Task: estimate the SCAN result for Al₂PAs (space group R3m).
Answer: electron effective mass m* 0.32 m_0

Q: What does PBE+D3(BJ) give for Ge3SiO8 (space group R-3) (-0.8% uniaxial strain along [1-100])?
A: The electron effective mass m* is 0.21 m_0.